Calculated properties

Compound & Case & Theory & Remark & Adsorption energy E$_{ads}$ (negative = exothermic) [eV] \\
\hline
(1,3-cyclohexadiene)(methylcyclopentadienyl)iridium adsorbed on Ir(111), with a quarter layer of O in fcc hollows (2×2) & coverage 0.98 per nm², intact & r2SCAN+rVV10 & not checked against measurements; partly dissociated, with a bond stretched by over 18%; a bond of the surface opens & -2.20 \\